Calculated properties

clean Ru(0001), reaction HfCl4 → HfCl3* + Cl* at a full inhibitor layer of trichloro(propyl)silane (bound by Si(nPr)Cl3 → SiC3H7Cl* + 2 Cl*; 1.3 per nm²), less one molecule per cell,, supercell area of 1.57 nm² | r2SCAN+rVV10 (remark: an unconfirmed saddle; the inhibitors move aside, over an unknown barrier) | d$_{TS}$(Hf–Cl), reacting atoms 3.11 Å | d$_{TS}$(Hf–Ru), reacting atoms 2.49 Å | d$_{TS}$(Cl–Ru), reacting atoms 2.77 Å
clean W(110), reaction HfCl4 → HfCl3* + Cl* at a full inhibitor layer of benzenethiol (bound by PhSH → C6H5* + S* + ½ H2; 2.0 per nm²), less one molecule per cell,, supercell area of 1.48 nm² | r2SCAN+rVV10 | d$_{TS}$(Hf–Cl), reacting atoms 3.38 Å | d$_{TS}$(Cl–W), reacting atoms 3.34 Å